Simulation summary

[LDA] Cu2SiTe4 (I-42m), I substituting for Te, 5% I: density of states within about 0.4 eV of the Fermi level = 0.594 states/eV per atom
[HSE] Fe5Ge3 (P63/mcm): density of states within about 0.4 eV of the Fermi level = 0.378 states/eV per atom, spin polarisation near the Fermi level = -32.19 %, largest spin moment on one atom = 3.192 μB; vs expt.: Fe5Ge3 (B8_2, P63/mmc): ordered moment 2.4 μB (for Fe, 0 K, 2c site)
[HSEsol] SrAu2Ge2 (Cmme): density of states within about 0.4 eV of the Fermi level = 0.340 states/eV per atom
[r²SCAN] Ni₅Al intermetallic (#65), Zn substituting for Al, 1 of 6 replaced: density of states within about 0.4 eV of the Fermi level = 0.877 states/eV per atom, spin polarisation near the Fermi level = -54.05 %, net spin moment of the cell = 13.3 μB, largest spin moment on one atom = 0.539 μB
[r²SCAN] Al4 As1 Ga4 N7 (#8): density of states within about 0.4 eV of the Fermi level = 0.032 states/eV per atom
[SOGGA] Mn₂FeGe₃ (manganese iron germanide) (#65): density of states within about 0.4 eV of the Fermi level = 0.539 states/eV per atom, spin polarisation near the Fermi level = -22.38 %, largest spin moment on one atom = 2.030 μB
[BLYP] CoNiMn2 (P4/mmm): density of states within about 0.4 eV of the Fermi level = 0.724 states/eV per atom, spin polarisation near the Fermi level = 35.85 %, largest spin moment on one atom = 3.330 μB
[r²SCAN] C2 Hf2 N1 Ta1 (#156): density of states within about 0.4 eV of the Fermi level = 0.259 states/eV per atom
[r²SCAN] HoCoIn₅ intermetallic (#123): density of states within about 0.4 eV of the Fermi level = 0.751 states/eV per atom, spin polarisation near the Fermi level = -51.12 %, largest spin moment on one atom = 3.494 μB
[r2SCAN+rVV10] CaPd₄Al₆ intermetallic (#187), neutral Pd self-interstitial, 33-atom supercell: density of states within about 0.4 eV of the Fermi level = 0.308 states/eV per atom
[r2SCAN+D3(BJ)] TiZr2TaSe8 (C2/m): density of states within about 0.4 eV of the Fermi level = 0.356 states/eV per atom
[LDA] A15 niobium-germanium (#223), Na substituting for Nb, 1 of 24 replaced: density of states within about 0.4 eV of the Fermi level = 0.953 states/eV per atom
[WC] GaAl₂C (gallium aluminum carbide) (#194): density of states within about 0.4 eV of the Fermi level = 0.263 states/eV per atom
[r²SCAN] SrAgCuSi2 (I-4m2), Zn substituting for Ag, 1 in 5: density of states within about 0.4 eV of the Fermi level = 0.294 states/eV per atom
[rVV10] TiPt3S3Se5 (Cm), Te substituting for Se (site 5 of 5), 1 in 10 (remark: doubtful: it relaxed to a cell whose proportions differ from the given one's by over 8%): density of states within about 0.4 eV of the Fermi level = 0.242 states/eV per atom
[r²SCAN] TiS (P63/mmc): density of states within about 0.4 eV of the Fermi level = 0.603 states/eV per atom
[r²SCAN] D019 MoCo₃, Re substituting for Mo, 1 of 6 replaced: density of states within about 0.4 eV of the Fermi level = 0.734 states/eV per atom, spin polarisation near the Fermi level = 12.02 %, net spin moment of the cell = 10.66 μB, largest spin moment on one atom = 0.750 μB
[MS-PBEl] La₂PtAuZn₄ intermetallic (#38): density of states within about 0.4 eV of the Fermi level = 0.560 states/eV per atom
[r²SCAN] CaRuFeP₂ (calcium ruthenium iron phosphide) (#119), Se substituting for P, 1 of 10 replaced: density of states within about 0.4 eV of the Fermi level = 0.407 states/eV per atom
[r²SCAN] Ti2V4MoWSi4 (Cm): density of states within about 0.4 eV of the Fermi level = 0.666 states/eV per atom, shear modulus (Hill average) = 51.68 GPa, Young's modulus (Hill average) = 142.1 GPa, energy of mixing from TiV2WSi2 and TiV2MoSi2 in the Amm2 structure = 0.059 meV/atom, Poisson's ratio (Hill average) = 0.375, longitudinal speed of sound in a polycrystal = 6.118 km/s
[vdW-DF-C09] SrMg₅ intermetallic (#191), Pb substituting for Mg (6-fold site), 1.67% Pb doping: density of states within about 0.4 eV of the Fermi level = 0.571 states/eV per atom
[GGA-PBEsol] MnPd₁₁ intermetallic (#71), Ag substituting for Pd (site 2 of 5), 1 of 33 replaced (remark: not the ground state): density of states within about 0.4 eV of the Fermi level = 1.393 states/eV per atom, spin polarisation near the Fermi level = 8.62 %, net spin moment of the cell = 15.12 μB, largest spin moment on one atom = 3.908 μB
[sX-LDA] LaPt4Zn6 (P-6m2): density of states within about 0.4 eV of the Fermi level = 0.311 states/eV per atom
[HSE] Pd₃Al intermetallic (#127), Ga substituting for Al, 1 of 8 replaced: density of states within about 0.4 eV of the Fermi level = 0.323 states/eV per atom
[GGA-PBEsol] Mn₂FeSn₃ intermetallic (#65), Cd substituting for Sn (site 1 of 2), 1 of 18 replaced: density of states within about 0.4 eV of the Fermi level = 0.564 states/eV per atom, spin polarisation near the Fermi level = -37.13 %, net spin moment of the cell = 36.7 μB, largest spin moment on one atom = 2.482 μB
[HISS+SOC] TaMoRuCo5 (Amm2): density of states within about 0.4 eV of the Fermi level = 0.338 states/eV per atom
[GGA-PBEsol] Y2BiO2 (I4/mmm), Mn substituting for Bi, 1 in 5: density of states within about 0.4 eV of the Fermi level = 0.213 states/eV per atom, spin polarisation near the Fermi level = -14.67 %, net spin moment of the cell = 3.763 μB, largest spin moment on one atom = 3.935 μB
[GGA-PBEsol] Sr2Mg6Zn3 (P31m): density of states within about 0.4 eV of the Fermi level = 0.611 states/eV per atom
[GGA-PBEsol] Ca₆AuZn₅ intermetallic (#65): density of states within about 0.4 eV of the Fermi level = 0.652 states/eV per atom, shear modulus (Hill average) = 23.22 GPa, Young's modulus (Hill average) = 58.46 GPa, Poisson's ratio (Hill average) = 0.259, longitudinal speed of sound in a polycrystal = 3.970 km/s, transverse speed of sound in a polycrystal = 2.265 km/s
[GGA-PBEsol] Ba3Au4In2 (C2/m): density of states within about 0.4 eV of the Fermi level = 0.629 states/eV per atom
[LDA] B2 Mo₀.₅W₀.₅ (#221), Pb substituting for Mo, 25% Pb doping: density of states within about 0.4 eV of the Fermi level = 0.921 states/eV per atom
[GGA-PBEsol] L12 uranium trialuminide, Sn substituting for Al, 1 of 24 replaced (remark: not the ground state): density of states within about 0.4 eV of the Fermi level = 1.583 states/eV per atom, spin polarisation near the Fermi level = 45.17 %, largest spin moment on one atom = 1.748 μB